Simulation summary

ωB97M-V//ωB97X-D3(BJ) predicts that gaseous SnFI2 (name: fluorodiiodotin) has a I 5p share of the extra electron's orbital in the relaxed anion of 49 %, a Sn 5s share of the extra electron's orbital in the relaxed anion of 24 %, a Sn 5p share of the extra electron's orbital in the relaxed anion of 21 %, a F 2p share of the extra electron's orbital in the relaxed anion of 5 % and a root-mean-square radius of the extra electron's orbital in the relaxed anion of 2.5 Å. r2SCAN meta-GGA gives a suspended 1.23 nm diameter [2-1-10]-oriented nanowire of Os (#194) (periodic cell of 23 atoms, current parallel to the wire, at 300 K) (remark: not checked against measurements; magnetic here, unlike the bulk, perhaps spuriously; functionals differ widely on its moments; its moments gain little, and may vanish with more k-points) a ballistic conductance (Fermi level shifted by -0.2 eV) of 21.5 G₀, a ballistic conductance (Fermi level shifted by -0.1 eV) of 21.1 G₀, a ballistic conductance (Fermi level shifted by +0.1 eV) of 19.8 G₀ and a ballistic conductance (Fermi level shifted by +0.2 eV) of 20.2 G₀. LAK + Landauer transport gives the fcc Cu(111) / 3 atomic planes of N-terminated rock-salt TiN(111) / hcp Ru(0001) junction (layers given from bottom to top, coincidence supercell of 13:9:12 surface cells, strain ≤ 2.5%, close-packed directions rotated by 14° then 30° from one crystal to the next) (remark: the same calculation in r2SCAN missed its lab check on sharp joins of pure metals; an idealized interface) a specific resistance of 5.97 fΩ m², a mean electron reflection probability (incident from the lower Cu) of 86.6 %, a mean electron reflection probability (incident from the upper Ru) of 91.4 % and a Landauer conductance per area of 0.1491 ×10¹⁵ S/m². r2SCAN+rVV10 predicts that a C atom (in C7H11HfO2; bonded to 3 H and O) of the adsorbed product of the step O-Hf(MeCp)2(OMe)* + H2O → O-Hf(MeCp)(OH)(OMe)* + MeCpH (earlier: Hf(MeCp)2Me(OMe) binds at O-H and loses Me as CH4) on α-cristobalite SiO2(101) with 4.9 Q³ silanols/nm² (areal coverage of 0.61 per square nanometer) (remark: the product may have lower forms) has a bond length C-H of 1.09 Å, a bond length C-O of 1.41 Å and a height above the adsorbate-free surface's top heavy atom of 1.9 Å. r2SCAN+rVV10 predicts that the removal of one surface atom as NF3(g) on initially bare TiN(100), after adsorbing 22.4 F per nm² (0.71 nm² cell) (remark: not checked against measurements; a rebuilt layer, which a real surface needn't reach; an upper bound; the slab may be too thin) has a removal energy (at the easiest site found, with any ligands taken from the surface) of 12.86 eV. r2SCAN meta-GGA predicts that HfO2 (P21/c) (baddeleyite structure, axes a < b < c, β = 100°, in shear on (110) along [00-1], other stresses relaxed) has a stiffness of the softest long-wavelength acoustic wave (at 10.5% shear strain) of 31.5 GPa. r2SCAN+rVV10//rev-vdW-DF2 predicts that the reaction Mo(cyclo[CCHCHCHCH])(Cp)* → Mo(Cp)* + cyclo[CCHCHCHCH]* on Mo(110) (remark: the same calculation in rev-vdW-DF2 missed its lab check) has an activation barrier from the adsorbed reactant of 0.94 eV. r2SCAN meta-GGA gives B on Ga's site next to a vacancy of Ga in wurtzite GaN (P63mc) (net spin 2 μB at charge -1 and 1 μB at charge -2) (remark: from an extrapolated curve; such barriers missed their lab check, and real ones can be far lower) a classical capture barrier from the configuration-coordinate curves (hole capture at charge -2) of 1.15 eV. rev-vdW-DF2 predicts that rhodium deposition via RhH(CO)4(g) + 9/2 O3(g) → Rh(s) + 4 CO2(g) + 9/2 O2(g) + 1/2 H2O(g) (remark: this method missed its lab check, putting depositions too far uphill) has an electronic reaction energy of -17.61 eV, a reaction free energy with each gas at 1 bar (200 °C) of -19.32 eV, a reaction free energy with each gas at 1 bar (300 °C) of -19.72 eV and a reaction free energy with each gas at 1 bar (400 °C) of -20.10 eV. r2SCAN + T-matrix and Boltzmann transport predicts that the point defect O_i in AlSb (charge state -2, free-carrier scattering neglected, defect concentration 1 × 10²⁰ cm⁻³) (remark: this method missed its lab check on dopants that give free carriers; the defect's scattering is probably a little low) has a lattice thermal conductivity at 200 K of 24.2 W/(m K), a lattice thermal conductivity at 400 K of 15.1 W/(m K) and a lattice thermal conductivity at 600 K of 11.3 W/(m K). DD-PBE0 on r2SCAN+rVV10 geometries gives rock-salt MgO with 1 Be for Mg in 16 formula units ((111) film at +1% biaxial strain, space group Cm) (remark: not checked against measurements) a theoretical band gap of 7.68 eV. DFT (PBEsol) gives Gd,Ta-codoped polar orthorhombic HfO2 (Pca2₁) with 12.5% Gd and 12.5% Ta on the cation sites (fully relaxed, one Hf24Gd4Ta4O64 special quasirandom structure (SQS), single-domain, x_1 along the long axis and x_3 along P, with P referenced to fluorite) (remark: not checked against measurements) a piezoelectric constant d33 of -2.7 pm/V, a piezoelectric constant d31 of -3.7 pm/V, a piezoelectric constant d32 of -1.7 pm/V, a piezoelectric constant d15 of -3.2 pm/V, a piezoelectric constant d24 of 9.2 pm/V and a piezoelectric constant d33,f of a clamped film (along c) of -4.44 pm/V. BEEF-vdW on rescaled rev-vdW-DF2 geometries predicts that the NbSi2(10-12) slab with one Ru atom substituted at the Nb site 4.1 Å below its Si-terminated surface (remark: the same calculation in rev-vdW-DF2 missed its lab check on pure metals) has a substitution energy (Ru taken from solid Ru, Nb returned to solid Nb) of 0.66 eV. scalar-relativistic MP2 predicts that the beryllium–molybdenum neutral-atom pair in isolation (lowest-energy state found, with respect to the isolated atoms) (remark: not checked against measurements) has an interaction energy (0.8 Å apart) of 83.69 eV, an interaction energy (0.9 Å apart) of 51.53 eV, an interaction energy (1 Å apart) of 31.95 eV, an interaction energy (1.1 Å apart) of 20.30 eV, an interaction energy (1.2 Å apart) of 13.46 eV and an interaction energy (1.3 Å apart) of 9.385 eV. r2SCAN+rVV10 predicts that HNMe2 adsorbed on bare C54-TiSi2(001) (0.64 intact molecules per nm²) (remark: the thin slab distorts; the surface is metastable, as it has a lower form) has a shortest bond from adsorbate N to surface Ti of 2.29 Å and a largest change in C-N bond length on adsorption of 0.025 Å. DD-PBE0 on HSE06 geometries gives the point defect V_B in c-BN (charge 0, spin 3/2, about Td symmetry, nucleus: N with 3 B at 1.52 Å, with the most spin, mean of 4 alike) an isotropic ¹⁴N hyperfine coupling a of 17.2 MHz, an axial ¹⁴N hyperfine coupling b (A∥ = a + 2b) of 10.7 MHz, a quadrupole coupling eQVzz/h of ¹⁴N of 2.17 MHz and a net spin on the atom (in its Voronoi cell) of 0.604 electrons. r2SCAN meta-GGA predicts that Si_Hf-O_i in HfO4Zr (#7) (polar orthorhombic host with alternating hafnium and zirconium (001) planes, -2 charge state, on two oxygen sites, one with 2 Hf neighbors at 2.04–2.13 Å and 1 Zr at 2.17 Å, one with 2 Zr at 2.03–2.16 Å and 1 Hf at 2.13 Å) (remark: such values missed their lab check) has an initial-state O 1s binding-energy shift from the perfect crystal (one atom 0.4 Å from the defect's centre) of -0.55 eV, an initial-state O 1s binding-energy shift from the perfect crystal (one atom 2.2 Å from the defect's centre) of 0.18 eV, an initial-state O 1s binding-energy shift from the perfect crystal (one atom 2.4 Å from the defect's centre) of -0.99 eV, an initial-state O 1s binding-energy shift from the perfect crystal (one atom 2.5 Å from the defect's centre, the lower in value of 2 sorts there) of -0.84 eV, an initial-state O 1s binding-energy shift from the perfect crystal (one atom 2.5 Å from the defect's centre, the higher in value of 2 sorts there) of 0.04 eV and an initial-state O 1s binding-energy shift from the perfect crystal (one atom 2.6 Å from the defect's centre) of -0.75 eV. HSE06 hybrid DFT predicts that an O atom (bonded to 2 Al at 1.77 to 1.79 Å and 2 In at 2.23 to 2.46 Å; 4.4 Å from the defect's centre; at the interface) at an O vacancy (charge +2; 1.2 Å into the amorphous Al2O3 from the interface) in a stack of amorphous Al2O3 on cubic bixbyite In2O3(001) (remark: one small model of the interface) has an intrinsic-atomic-orbital (IAO) charge of O (ground state) of -0.87 e. DFT (PBEsol) predicts that calcium- and silicon-codoped wurtzite GaN, with 4.17% and 4.17% of cation sites occupied, respectively (unstressed single-domain crystal, disorder represented by a single Ga44Ca2Si2N48 quasirandom cell) (remark: the same calculation in r2SCAN+rVV10 missed its lab check) has a piezoelectric constant d33 of 3.1 pm/V, a piezoelectric constant d31 of -1.6 pm/V, a piezoelectric constant d15 of -3.6 pm/V and a piezoelectric constant d33,f of a clamped film (along c) of 2.19 pm/V. HSE06 hybrid DFT predicts that a Si dangling bond (backed by three C) with added F near the interface of nitrided SiO2 on the polar faces of 4H-SiC (0.7 Å into the 4H-SiC from interface 1, the Si face, (0001), of 4H-SiC against nitrided SiO2) (remark: one site in one model; the site was built around H, so may be tight; a lower structure may be missing; not checked against measurements) has a binding energy (positive if bound) relative to a free F atom (charge 0 before and after) of 6.40 eV, a binding energy (positive if bound) relative to a free F atom (Fermi level at the VBM of 4H-SiC) of 4.86 eV, a binding energy (positive if bound) relative to a free F atom (Fermi level at mid-gap of 4H-SiC) of 6.40 eV and a binding energy (positive if bound) relative to a free F atom (Fermi level at the CBM of 4H-SiC) of 6.10 eV. RPBE-D3//r2SCAN+rVV10 predicts that HCl on clean NiO(100) (coverage 0.73 per nm², reacted: split into Cl (on Ni) and H (on O), 1 Cl-H bond opened) (remark: not checked against measurements; no Hubbard U) has a reactive adsorption energy from the gas (negative if exothermic) of -1.15 eV. HSE06-D3(BJ)//r2SCAN+rVV10 predicts that the reaction Y* + 3 F* + 2 H(Me2amd)(g) → Y vacancy + YF(Me2amd)2(g) + 2 HF(g) (Me2amd = N,N'-dimethylacetamidinate) at a top Y atom (originally bonded to 8 F) on (010) surface of YF3 (lateral cell area of 1.66 nm²) (remark: r2SCAN+rVV10 missed its lab check on which materials etch) has an overall reaction energy per atom removed of 6.26 eV. r2SCAN+rVV10 gives the etch step (*C)3SiF + HF(g) → (*C)2SiF2 + *CH (HF breaking the Si-C back bond) on 4H-SiC(0001), with one H on each top Si atom (0.98 nm² cell) (remark: this method missed its lab check on barriers; on the hexagonally stacked one of this polytype's two terraces) an activation barrier (from the adsorbed state) of 2.53 eV, a transition-state energy (relative to the separated reactants) of 2.28 eV and a reverse barrier of 1.53 eV. B3LYP-D4/C-PCM with no outer waters gives aqueous-phase [IrCl4(H2O)2] (doublet state, octahedral geometry) a O-H bond length of the most positive H of 0.975 Å, a zero-point energy of 147.3 kJ/mol and a coordination number of Ir of 6.